Calculated properties

Formula & Space group & System & Method & Remark & Result \\
\hline
tetragonal (P42/nmc) Hf0.75Zr0.25O2 with uncompensated vacancies on 6.25% of the O sites & - & stress-free, one quasi-random Hf24Zr8O60 cell & r²SCAN+rVV10 & this method missed its lab check; the cell is held, and may deform if free; linear only in small fields; functionals disagree widely & mean static permittivity (at fixed strain) 124.1; lowest principal static permittivity (at fixed strain) 19.3; middle principal static permittivity (at fixed strain) 54.5; highest principal static permittivity (at fixed strain) 298.5 \\
Si-terminated MoSi2(10-11) slab (hexagonal bulk structure) with SiHN(CH3)2 adsorbed & - & - & optB88-vdW//rev-vdW-DF2 & the same calculation in rev-vdW-DF2 missed its lab check & formation energy (against CH4(g), NH3(g), SiH4(g) and H2(g)) 0.10 eV \\
baddeleyite (ZrO2) & - & interstitial B (B_i) diffusion, path: the lowest for long-range travel along one line, charge +3 & r²SCAN & not checked against measurements & migration barrier 0.58 eV \\
amorphous Ga-Zn-O with Ga:Zn = 5:1 & - & O atom (neighbours Ga at 1.87 Å (which has 4 O), Ga at 1.88 Å (3 O), Zn at 2.08 Å (4 O), Zn at 2.23 Å (5 O); 3.48 Å from the defect) at an O vacancy holding one H (charge 0; as H on metal; the missing O was bonded to 3 Ga; nearest metals Ga at 1.7 Å, Ga at 2.2 Å, Ga at 2.4 Å, Ga at 3.1 Å and Zn at 3.5 Å) & HSE06 on r²SCAN geometries & a learned potential made the glass; this form is never the stable one in HSE06 & net s spin on the atom (in its PAW sphere) 0.011 electrons; net p spin on the atom (in its PAW sphere) 0.054 electrons \\
hexagonal SiC (4H, P6₃mc) containing 7.6×10²⁰ Ga atoms/cm³ in place of 1.56% of the C atoms & - & periodic supercell, dopant charge state q = 0, h site next to 4 Si, undoped r2SCAN cell parameters, site point group 3m, SOC not included & TASK on r²SCAN geometries & not checked against measurements; another form is close in energy, and other methods may prefer it & magnetic moment per dopant 1 μB; magnetic moment on Ga 0.24 μB; magnetic moment on Ga's neighbors 0.17 μB \\
gaseous RuOBr3 & - & name: tribromooxoruthenium & binary-encounter-Bethe (BEB) theory on Hartree-Fock orbitals with an ωB97M-V threshold & not checked against measurements; Hartree-Fock's electronic state may differ from DFT's & peak total electron-impact ionization cross section 16.3 Å²; electron energy at the peak of the ionization cross section 71 eV \\
gas-phase reaction W(NtBu)2I2 → W(NtBu)2I + I & - & - & a collision-limit estimate on ωB97M-V//PBE0-D3(BJ) & not checked against measurements & log10 of an upper bound on the high-pressure rate constant in s⁻¹ (200 °C) -14.7; log10 of an upper bound on the high-pressure rate constant in s⁻¹ (300 °C) -9.1; log10 of an upper bound on the high-pressure rate constant in s⁻¹ (400 °C) -5.1 \\
isolated system of one neutral chromium atom and one neutral yttrium atom & - & lowest electronic state located, positive if the negative end points away from Y & scalar-relativistic r²SCAN & - & dipole moment (0.6 Å apart) -3.39 D; dipole moment (0.7 Å apart) -3.71 D; dipole moment (0.8 Å apart) 0.35 D; dipole moment (0.9 Å apart) 0.40 D; dipole moment (1 Å apart) 0.14 D; dipole moment (1.1 Å apart) 0.04 D \\
hydroxylated wurtzite ZnO(0001), with 5.6 bridging OH per nm², after replacing 3.7 OH per nm² by Br & - & reaction OH(surface) + 1/2 Br2(g) → Br(surface) + 1/2 O2(g) + 1/2 H2(g), 1.08 nm² cell & HSE06//r²SCAN+rVV10 & not checked against measurements; the polar slab has an unscreened field & mean reaction energy (from zero up to this coverage) 0.78 eV \\
TiSi2 & Fddd & interstitial He, additional low-energy He_i geometry, neighbors Ti ×2 and Si ×1, nearest perfect-crystal Si site 1.34 Å away & r²SCAN & rough, from a coarse k-mesh & relaxation volume 8.1 Å³ \\
gaseous Sb(SiMe3)⁺ & - & doublet, rearranged, cation of: (trimethylsilyl)antimony & B2GP-PLYP-D3(BJ)//ωB97X-D3(BJ) & - & electronic energy of the quartet relative to the doublet 0.18 eV \\
the gas-phase dissociative ionization e⁻ + NiPr → (CH3)2CN⁺ (rearranged) + H + 2 e⁻ & - & parent molecule: isopropylnitrene & ωB97M-V//ωB97X-D3(BJ) & not checked against measurements & thermochemical threshold energy at 0 K 7.35 eV \\
MoOCl + O channel of gas-phase MoO2Cl dissociation & - & - & B2GP-PLYP-D3(BJ)//ωB97X-D3(BJ) & not checked against measurements & bond dissociation energy at 0 K 6.49 eV \\
hydrogenated amorphous silicon nitride (SiN:H) with 20% H (modelled as Si44N62H26) & - & one NH3 molecule, at one cell's bottleneck, in a ring of 7 Si and 7 N atoms, centred 1.45 Å from the nearest atom of the undisturbed glass, closest contact H to H 1.67 Å, at the transition state & r²SCAN+rVV10 & the glass is a bond-switching model; bonds of the glass change; for the intact gas, which may also react with the glass; a lower path may be missing & harmonic wavenumber of the guest with the glass held still (7th highest mode) 750 cm-1; harmonic wavenumber of the guest with the glass held still (8th highest mode) 580 cm-1; harmonic wavenumber of the guest with the glass held still (9th highest mode) 480 cm-1; harmonic wavenumber of the guest with the glass held still (10th highest mode) 330 cm-1; harmonic wavenumber of the guest with the glass held still (11th highest mode) 290 cm-1 \\
hexagonal GaN & - & Si-on-N substitution, N_defect = 1e20 cm^-3, charge state -1, free-carrier scattering omitted & r²SCAN + T-matrix and Boltzmann transport & this method missed its lab check on dopants that give free carriers; the defect's scattering is probably a little low; the change in the bonds probably reaches beyond the atoms calculated & lattice thermal conductivity at 300 K (perpendicular to c) 129 W/(m K); lattice thermal conductivity at 300 K (along c) 132 W/(m K) \\
Ba2Mg17 & R-3m & crystal structure from r2SCAN & PBEsol + Boltzmann transport with a constant mean free path & the same calculation in r2SCAN missed its lab check & apparent carrier density from the size of the mean Hall coefficient at 295 K 1.43 ×10²² cm⁻³; Hall mobility at 295 K per nm of mean free path 2.03 cm²/(V s) \\
gaseous In(C5Me5)Me2 & - & name: dimethyl(pentamethylcyclopentadienyl)indium & ωB97M-V//ωB97X-D3(BJ) & not checked against measurements & vertical ionization energy 7.02 eV; adiabatic ionization energy 6.50 eV; adiabatic electron affinity (the anion is rearranged) 0.50 eV; anion vertical detachment energy (the anion is rearranged) 1.41 eV \\
glassy InGaZnO4 & - & Ga atom (bonded to 4 O; 3.92 Å from the defect) at an O vacancy (charge 0; the missing O was bonded to 3 In and 1 Ga; nearest metals Ga at 1.4 Å, In at 1.9 Å, In at 2.2 Å, In at 2.6 Å and Ga at 3.4 Å) & r²SCAN & such values missed their lab check; a learned potential made the glass & quadrupole coupling C_Q of ⁷¹Ga 23.0 MHz; field-gradient asymmetry η 0.85 \\
layered hexagonal (held flat) GaN with Mg on 16.7% of the cation sites and Hf on 16.7% of the cation sites & - & stress-free, one quasi-random Ga32Mg8Hf8N48 cell & r²SCAN+rVV10 & - & effective coordination number of Ga 3.9; mean bond length of Ga 1.984 Å; effective coordination number of Mg 4.5; mean bond length of Mg 2.111 Å; effective coordination number of Hf 4.5; mean bond length of Hf 2.090 Å \\
amorphous mixed oxide of indium, gallium and zinc in the atomic proportions 2:1:3 & - & In atom (neighbours O at 2.09, 2.13, 2.19, 2.22, 2.33 and 2.36 Å; nearest metal Ga at 3.24 Å), pristine structure from quench run 1 & LAK ΔSCF on r²SCAN geometries & not checked against measurements; a learned potential made the glass & core-level In 3d binding-energy shift (relative to its element's mean in the defect-free film) 0.08 eV \\
gaseous Fe(iPr-amd) & - & name: (N,N'-diisopropylacetamidinato)iron & ωB97X-D3(BJ) & a ground state's spin is unsure & shortest Fe-N distance (center to ligand) 2.063 Å; longest Fe-N distance (center to ligand) 2.068 Å; N-Fe-N angle 65 degrees \\
Y in place of Al paired with O in place of N at the 180° domain wall on (10-10) in wurtzite AlN & - & the zigzag inversion boundary IDB*, charge +1, defect at (0.333, 0.667, 0) and (-0.333, 0.333, 0) of the non-polar parent's cell, one defect per 93 Å² of wall, wall moving held flat & r²SCAN on r²SCAN+rVV10 geometries & not checked against measurements & barrier for the same area of wall without the defect 3.110 eV \\
Ru(0001) with its terrace covered by 6.0 Cl per nm² & - & etch step *RuOCl2 + *Cl → RuOCl3(g) (the Ru is an adatom, and takes Cl from the terrace), lateral cell area of 1.01 nm² & r²SCAN+rVV10 & not checked against measurements; a structure isn't fully relaxed & activation barrier 0.24 eV; reverse barrier (from the adsorbed products) 0.08 eV \\
beta-Si3N4 & P6_3/m & N-site vacancy complexed with interstitial H, minimum-energy configuration at every charge state & r²SCAN & not checked against measurements & lowest principal value of the elastic dipole (positive if it expands the crystal) (charge +2, Fermi level at the valence band top) -0.6 eV; middle principal value of the elastic dipole (positive if it expands the crystal) (charge +2, Fermi level at the valence band top) 5.7 eV; highest principal value of the elastic dipole (positive if it expands the crystal) (charge +2, Fermi level at the valence band top) 9.4 eV \\